| Formula | Space group | Case | Theory | Remark | Transition-state energy E_TS for dissociative adsorption of H₂O (r²SCAN) [eV] |
|---|---|---|---|---|---|
| Sn₄Ti₇ | R3̄m | (022̄1) surface | r2SCAN meta-GGA | on (02−21), next to Ti, at a higher saddle than the lowest, with the bond at 1.29 Å | -0.508 |